{"compound": "AlLuCs₂O₄", "space_group": "P2₁, #4", "method": "DFT (r2SCAN)", "volume [Å³ per atom]": 20}
{"compound": "K2Na2TeO5", "space_group": "C2", "method": "r2SCAN+rVV10", "volume [Å³ per atom]": 16}
{"compound": "CsCo2ClF5", "space_group": "Ima2", "method": "DFT (r2SCAN)", "calculated band gap [eV]": 0.0}
{"compound": "PbGeTe₂", "space_group": "R3m, #160", "method": "r2SCAN+rVV10", "volume [Å³ per atom]": 30}